Simulation summary

Task: estimate the HSE06 result for Cd2SrAs2 (P-3m1).
Answer: energy of formation -0.7 eV/atom

Q: What does PET-MAD-S 1.6 (machine-learned potential) give for IrCu8 (I4/mmm)?
A: The energy of formation is 0.0 eV/atom.

Task: estimate the r²SCAN+SOC result for CsRbAl2S4 (C2).
Answer: energy of formation -1.6 eV/atom

Q: What does r²SCAN+D3(BJ)-ATM give for Rb3LuCl6 (R-3)?
A: The energy of formation is -2.5 eV/atom.

Task: estimate the LDA result for Pt4Pd6LiCu (I4/mmm) (remark: doubtful: it includes the strain energy of another functional's geometry).
Answer: energy of formation -0.1 eV/atom

Q: What does r²SCAN+SOC give for Sc2CuIn (P4/mmm)?
A: The energy of formation is -0.4 eV/atom.

Task: estimate the rev-vdW-DF2 result for HfZrPtSe6 (P3m1).
Answer: energy of formation -1.1 eV/atom

Task: estimate the PET-OMat-S (machine-learned potential) result for NbNiPt (C2/c).
Answer: energy of formation -0.5 eV/atom

Q: What does SevenNet-0 (machine-learned potential) give for Ru2CoPtNi2Al6 (I4mm)?
A: The energy of formation is -0.8 eV/atom.

Task: estimate the rSCAN result for In4PAsSb2 (P-4m2).
Answer: energy of formation -0.3 eV/atom

Task: estimate the rMS-RPBEl result for YAgO2 (P2/m).
Answer: energy of formation -2.1 eV/atom

Task: estimate the HSE06+D3(BJ) result for ScBiSe2Cl2 (Cm).
Answer: energy of formation -1.4 eV/atom

Q: What does HSE06 give for Sn4HgSeTe4 (R3m)?
A: The energy of formation is -0.2 eV/atom.

Task: estimate the LDA result for calcium disilicide (P4332) (remark: doubtful: it includes the strain energy of another functional's geometry).
Answer: energy of formation -0.4 eV/atom
Experiment gives CaSi2 (C12, R-3m) a formation enthalpy of -151 kJ/mol (298 K).

Q: What does HSE06 give for Na4H4TeSSe2 (Cm)?
A: The energy of formation is -0.6 eV/atom.

Q: What does TM give for BaBe2PAs (I4mm)?
A: The energy of formation is -0.7 eV/atom.

Task: estimate the PBEsol result for TiMoRu6 (P4/mmm).
Answer: energy of formation -0.1 eV/atom

Task: estimate the PBEsol result for NaYSSe (R3m).
Answer: energy of formation -1.8 eV/atom

Task: estimate the r²SCAN+D3(BJ)-ATM+SOC result for Mo3SnS6Se2 (P3m1) (remark: doubtful: it includes the strain energy of another functional's geometry).
Answer: energy of formation -0.7 eV/atom

Q: What does PBEsol give for Ba3SrZn2Bi2Sb2 (Pm)?
A: The energy of formation is -0.8 eV/atom.

Q: What does N12 give for PdZnIn4 (P4/mmm)?
A: The energy of formation is -0.1 eV/atom.

Q: What does r²SCAN+D3(BJ)-ATM give for tetragonal SrZrO3 (I4/mcm)?
A: The energy of formation is -3.6 eV/atom.
Experiment gives SrZrO3 (Pnma) a formation enthalpy of -1767.3 kJ/mol, or -3.6634 eV/atom (298 K).

Q: What does MACE-MPA-0 (machine-learned potential) give for RhNi2Ag3 (P4/mmm)?
A: The energy of formation is 0.3 eV/atom.

Q: What does SCAN give for Ni4In5Sn3 (P-43m)?
A: The energy of formation is -0.2 eV/atom.

Task: estimate the LDA result for CsAgTe (P-6m2).
Answer: energy of formation -0.6 eV/atom

Task: estimate the HSE06 result for NbSi5C4Ge2 (P3m1).
Answer: energy of formation 0.2 eV/atom

Q: What does PBEsol give for In5Ga2As7 (R3m)?
A: The energy of formation is -0.2 eV/atom.

Task: estimate the PBEsol result for TiIn3 (I4/mmm).
Answer: energy of formation -0.1 eV/atom

Q: What does PBEsol+D3(BJ) give for AgHgPS4 (Pc) (remark: doubtful: it includes the strain energy of another functional's geometry)?
A: The energy of formation is -0.3 eV/atom.

Task: estimate the r2SCAN result for ZnAgIn2Al6 (Amm2).
Answer: energy of formation 0.1 eV/atom

Q: What does LDA give for CsTl2InCl6 (R3)?
A: The energy of formation is -1.4 eV/atom.

Task: estimate the r2SCAN result for ZrTiAl6 (P4/mmm).
Answer: energy of formation -0.5 eV/atom